[r2SCAN+rVV10] otherwise chlorine-covered, 2×1-reconstructed (001) surface of silicon, reaction F* + H* → HF(g) (recombinative desorption) at the two atoms of one dimer (Si-F and Ge-H), simulation cell of area 2.36 nm²: F-H distance at the transition state (a bond that the reaction forms) = 1.08 Å, Ge-H distance at the transition state (a bond that the reaction breaks) = 2.05 Å, Si-F distance at the transition state (a bond that the reaction breaks) = 1.90 Å, lower bound on the transition state's imaginary frequency = 416 cm-1